ordered Ta0.25Nb0.75Pt2 [Immm, No. 71] was studied in PBEsol (remark: doubtful: the cell and its end members may not have kept one structure), where its ΔH_mix relative to TaPt2 (I4/mmm) and NbPt2 (I4/mmm) equals 0.088 meV atom⁻¹.